DFT results

Within r2SCAN meta-GGA, Ca10(PO4)6Se (space group P-3) is found to have a ΔHf of -3.12 eV per atom.
the copper rhodium fluoride CuRhF6 (space group R-3) was studied in r2SCAN meta-GGA, where its ΔHf equals -1.78 eV per atom.